First-principles data

Crystal	Symmetry	Case	Functional	Remark	Result
α-Al2O3	-	interstitial Au (Au_i), charge 0, spin 1/2, about C1 symmetry, nucleus: O with 3 Al at 1.82 to 1.99 Å and 1 Au at 2.13 Å, 2.13 Å from the atom with the most spin	DD-PBE0 on HSE06 geometries	this charge is never the stable one	isotropic ¹⁷O hyperfine coupling a -114 MHz; axial ¹⁷O hyperfine coupling b (A∥ = a + 2b) -23.3 MHz; quadrupole coupling eQVzz/h of ¹⁷O 2.70 MHz; net spin on the atom (in its Voronoi cell) 0.132 electrons
cassiterite (SnO2)	-	defect pair of a F-for-O substitution and an In-for-Sn substitution (F_O–In_Sn), charge +1, spin 1/2, about Cs symmetry, nucleus: O with 2 Sn at 2.17 to 2.18 Å and 1 In at 2.29 Å, with the most spin	DD-PBE0 on HSE06 geometries	-	isotropic ¹⁷O hyperfine coupling a -51.8 MHz; axial ¹⁷O hyperfine coupling b (A∥ = a + 2b) -131 MHz; quadrupole coupling eQVzz/h of ¹⁷O -13.5 MHz; net spin on the atom (in its Voronoi cell) 0.898 electrons
HfSiO4	I41/amd	Al on Si's site next to Si on Hf's site, charge -2, spin 1/2, about C1 symmetry, nucleus: O with 1 Si at 1.60 Å and 1 Hf at 2.14 Å, 2.42 Å from the atom with the most spin	DD-PBE0 on HSE06 geometries	-	isotropic ¹⁷O hyperfine coupling a -91.3 MHz; axial ¹⁷O hyperfine coupling b (A∥ = a + 2b) -7.43 MHz; quadrupole coupling eQVzz/h of ¹⁷O 2.65 MHz; net spin on the atom (in its Voronoi cell) 0.063 electrons
C-type Y2O3	-	Fe-for-Y substitution (Fe_Y), charge -1, spin 2, on the Y site with 6 O at a mean 2.28 Å, about Ci symmetry, nucleus: O with 1 Fe at 2.23 Å and 3 Y at 2.24 to 2.30 Å, 2.23 Å from the atom with the most spin, mean of 2 alike	r2SCAN on HSE06 geometries	in a test radical the isotropic part was over 25% off the all-electron value	isotropic ¹⁷O hyperfine coupling a -8.62 MHz; axial ¹⁷O hyperfine coupling b (A∥ = a + 2b) -1.46 MHz
magnesium oxide MgO	Fm-3m	defect pair of a Li-for-Mg substitution and a vacancy on the O sublattice (Li_Mg–V_O), charge 0, spin 1/2, about C4v symmetry, nucleus: O with 6 Mg at 2.09 to 2.13 Å, 2.09 Å from the atom with the most spin, mean of 4 alike	hybrid DFT (HSE06)	-	isotropic ¹⁷O hyperfine coupling a -18.3 MHz; axial ¹⁷O hyperfine coupling b (A∥ = a + 2b) -3.32 MHz; quadrupole coupling eQVzz/h of ¹⁷O -0.51 MHz; field-gradient asymmetry η 0.81; net spin on the atom (in its Voronoi cell) 0.022 electrons; net s spin on the atom (in its PAW sphere) 0.002 electrons
hafnium zirconium oxide HfZrO4	Pc	Y-for-Zr substitution (Y_Zr), polar orthorhombic phase, Hf and Zr in alternate (001) planes, charge +1, spin 1, about C1 symmetry, nucleus: O with 1 Zr at 2.13 Å, 1 Hf at 2.19 Å and 1 Y at 2.38 Å, with the most spin	DD-PBE0 on HSE06 geometries	a lower, rearranged state exists	isotropic ¹⁷O hyperfine coupling a -20.4 MHz; axial ¹⁷O hyperfine coupling b (A∥ = a + 2b) -57.9 MHz; quadrupole coupling eQVzz/h of ¹⁷O -13.2 MHz; net spin on the atom (in its Voronoi cell) 0.768 electrons
hexagonal La2O3	P-3m1	Ge on La's site next to N on O's site, charge +3, spin 1/2, on the O site with 4 La at a mean 2.39 Å, about C1 symmetry, nucleus: O with 1 N at 1.35 Å and 5 La at 2.76 to 3.17 Å, 1.35 Å from the atom with the most spin	r2SCAN on HSE06 geometries	in a test radical the isotropic part was over 25% off the all-electron value	isotropic ¹⁷O hyperfine coupling a -44.5 MHz; axial ¹⁷O hyperfine coupling b (A∥ = a + 2b) -50.1 MHz
quartz (SiO2)	P3_221	Re-for-Si substitution (Re_Si), charge +1, spin 1, about C2 symmetry, nucleus: O with 2 Si at 1.60 to 1.62 Å, 3.52 Å from the atom with the most spin, mean of 2 alike	r2SCAN on HSE06 geometries	in a test radical the isotropic part was over 25% off the all-electron value	isotropic ¹⁷O hyperfine coupling a -0.45 MHz; axial ¹⁷O hyperfine coupling b (A∥ = a + 2b) -0.29 MHz
monoclinic ZrO2	P21/c	Al on Zr's site next to Sc on Zr's site, charge -1, spin 1/2, about C1 symmetry, nucleus: O with 3 Zr at 2.05 to 2.19 Å, 2.77 Å from the atom with the most spin	PBEsol on HSE06 geometries	this charge is never the stable one	isotropic ¹⁷O hyperfine coupling a -6.13 MHz; axial ¹⁷O hyperfine coupling b (A∥ = a + 2b) -9.54 MHz; quadrupole coupling eQVzz/h of ¹⁷O 0.92 MHz; net spin on the atom (in its Voronoi cell) 0.060 electrons
monoclinic HfO2	P2_1/c	defect pair of an In-for-Hf substitution and interstitial H (In_Hf–H_i), charge +1, spin 1/2, about C1 symmetry, nucleus: O with 3 Hf at 2.17 to 2.27 Å and 1 In at 2.19 Å, 2.61 Å from the atom with the most spin	hybrid DFT (HSE06)	-	isotropic ¹⁷O hyperfine coupling a -1.88 MHz; axial ¹⁷O hyperfine coupling b (A∥ = a + 2b) -4.22 MHz; quadrupole coupling eQVzz/h of ¹⁷O -1.34 MHz; field-gradient asymmetry η 0.06; net spin on the atom (in its Voronoi cell) 0.022 electrons; net p spin on the atom (in its PAW sphere) 0.021 electrons
rutile TiO2	P4_2/mnm	Hg-for-Ti substitution (Hg_Ti), charge -1, spin 1/2, about Ci symmetry, nucleus: O with 2 Ti at 1.93 to 1.94 Å and 1 Hg at 2.13 Å, 2.13 Å from the atom with the most spin, mean of 2 alike	PBEsol on HSE06 geometries	this charge is never the stable one	isotropic ¹⁷O hyperfine coupling a -27.7 MHz; axial ¹⁷O hyperfine coupling b (A∥ = a + 2b) -29.5 MHz; quadrupole coupling eQVzz/h of ¹⁷O -6.17 MHz; net spin on the atom (in its Voronoi cell) 0.189 electrons
monoclinic Ga2O3	-	K-for-Ga substitution (K_Ga), charge +2, spin 2, on the Ga site with 4 O at a mean 1.84 Å, about C1 symmetry, nucleus: O with 3 Ga at 1.86 to 2.01 Å, 5.29 Å from the atom with the most spin	r2SCAN on HSE06 geometries	a lower, rearranged state exists; the ground state is unsure; in a test radical the isotropic part was over 25% off the all-electron value	isotropic ¹⁷O hyperfine coupling a -16.0 MHz; axial ¹⁷O hyperfine coupling b (A∥ = a + 2b) -15.1 MHz
sinoite (Si2N2O)	-	defect pair of an Al-for-Si substitution and a B-for-Si substitution (Al_Si–B_Si), charge 0, spin 1, about C1 symmetry, nucleus: O with 1 B at 1.44 Å and 1 Si at 1.63 Å, 2.42 Å from the atom with the most spin	r2SCAN on HSE06 geometries	in a test radical the isotropic part was over 25% off the all-electron value	isotropic ¹⁷O hyperfine coupling a -16.2 MHz; axial ¹⁷O hyperfine coupling b (A∥ = a + 2b) 3.69 MHz